Crystal & Case & Functional & Remark & Initial-state part of the V 2p3/2 shift (relative to V bonded to 4 O in gaseous VO(OiPr)3) [eV] \\
\hline
α-cristobalite SiO2 (101) with silanol number αOH = 4.9 nm⁻² (single silanols) & V atom (in C6H16O4V; bonded to 4 O, and to O of the surface) of the adsorbed product of the step O-VO(OiPr)2* + H2O → O-V(OH)2(OiPr)2* (earlier: VO(OiPr)3 binds at O-H and loses OiPr as iPrOH), surface coverage 0.61 nm⁻² & r²SCAN ΔSCF on r²SCAN+rVV10 geometries & not checked against measurements; the product may have lower forms; less sure for a transition metal in a compound & 2.35 \\